Simulation summary

r2SCAN+rVV10 run on a-SiO2 with 4.1 F atoms/nm², etch step (*O)3SiF + CH3F(g) → (*O)2SiF2 + *OCH3 (CH3F breaking the Si-O back bond), site: Si, initial bonds: F 1.56 Å, O 1.61 Å, O 1.62 Å, O 1.64 Å, bond broken: 1.61 Å, cell area: 1.45 nm² (remark: one patch of a glass that a learned potential made; one site of one small amorphous model; other bonds change too; the surface is metastable, as it has a lower form) finished: change in the cell's outward dipole (with the products adsorbed, from the surface before the step) = 0.14 e Å
r2SCAN+rVV10 run on Si0.5Ge0.5(100)-(2×1):Cl (one Cl per dimer atom), etch step (*Ge)(*Si)(*SiCl)GeCl + H(g) → (*Ge)(*Si)GeHCl + *SiCl• (H• breaking the Ge-Si dimer bond, from the Ge side), at a site with one Ge that starts bonded to Cl at 2.16, Si at 2.41, Si at 2.47 and Ge at 2.44 Å, whose 2.47 Å bond breaks, 1.22 nm² cell (remark: one random arrangement of the alloy) finished: change in the cell's outward dipole (with the products adsorbed, from the surface before the step) = 0.06 e Å
r2SCAN+rVV10 run on β-Si3N4(10-10) with NH2 and NH coverages of 4.5 and 4.5 nm⁻², etch step (*N)Si(OH)3 + H2O(g) + H2O(g) → *NH + H2O(g) + Si(OH)4(g) (H2O breaking the last Si-N back bond, with a second H2O as the proton's relay; once the site has reacted with 2 H2O; the site also has a dative bond to *NH2), 1.32 nm² surface cell finished: change in the cell's outward dipole (after the step, with any gaseous product gone, from the surface before the step) = 0.24 e Å
r2SCAN+rVV10 run on hydrogen-passivated Si(100)-2×1 surface with one hydrogen atom on each dimer atom, etch step (*Si)2(*SiH)SiF + HF(g) + H2O(g) → (*Si)(*SiH)SiF2 + *SiH + H2O(g) (HF breaking the Si-Si back bond, with H2O as the proton's relay; doped with As; As in place of a subsurface Si, two bonds from the site), 1.18 nm² surface cell (remark: a state is metallic, and so sensitive to the k-mesh; for very heavy doping, and the dopant's effect is uncertain by about 0.1 eV) finished: change in the cell's outward dipole (after the step, with any gaseous product gone, from the surface before the step) = -0.06 e Å
r2SCAN+rVV10 run on F-terminated Ge(110) (one F per surface Ge atom), etch step (*Ge)(*GeF)2GeF + H2O(g) → (*Ge)(*GeF)GeF(OH) + *GeHF (H2O breaking the Ge-Ge chain bond), 1.36 nm² surface cell finished: change in the cell's outward dipole (with the products adsorbed, from the surface before the step) = 0.19 e Å